Ni3Pt2Rh3Fe8 (space group Amm2)
functional: PBEsol
net magnetization: 1.5 Bohr magnetons per atom

NiCo2 (space group P-3m1), cell parameters taken from Co2Pt
functional: LDA
net magnetization: 1.3 Bohr magnetons per atom

Sn2VTiS8 (space group P-3m1), (0001) biaxial strain, ε = -1.2%
functional: r²SCAN+D3(BJ)
net magnetization: 0.1 Bohr magnetons per atom

CrLiS2 (space group C2/m), at a pressure of 1.5 GPa
functional: PBEsol
net magnetization: 0.0 Bohr magnetons per atom

LaFe (space group Cmcm)
functional: PBEsol
remark: doubtful: it relaxed to a cell whose proportions differ from the given one's by over 8%
net magnetization: 0.5 Bohr magnetons per atom

NiPd4Co3 (space group Pmm2)
functional: HSE06
net magnetization: 1.1 Bohr magnetons per atom

Hf2TiO5 (space group Cmc21), at 2 GPa
functional: r2SCAN
net magnetization: 0.2 Bohr magnetons per atom

Ni2PtFe2Mn (space group P4mm)
functional: PBEsol
remark: doubtful
net magnetization: 0.0 Bohr magnetons per atom